Simulation summary

monoclinic Ga₈B₄AsPSb₁₀ (space group Cm, monoclinic) / r²SCAN / ⟨d⟩ from the B site to its 4 NNs 2.403 angstrom
monoclinic B₅P₃As₂ (space group C2, monoclinic) / r²SCAN / ⟨d⟩ from the B site to its 4 NNs 2.006 angstrom
B2Al2P3Sb (space group Cm) / HSE06 / ⟨d⟩ from the B site to its 4 NNs 2.124 angstrom
GaB4AsSb4 (space group Cm) / r²SCAN / ⟨d⟩ from the B site to its 4 NNs 2.264 angstrom
monoclinic ScGaInBN₄ (space group Pm, monoclinic) / r²SCAN / ⟨d⟩ from the B site to its 4 NNs 1.712 angstrom
monoclinic In₆BAsP₂Sb₄ (space group Cm, monoclinic) / r²SCAN / ⟨d⟩ from the B site to its 4 NNs 2.302 angstrom